{"formula": "GaHf2O", "sg": "R3m", "xc": "MACE-MPA-0 (machine-learned potential)", "remark": "doubtful: it relaxed to a cell whose proportions differ from the given one's by over 8%", "ΔHf [eV/atom]": -1.38}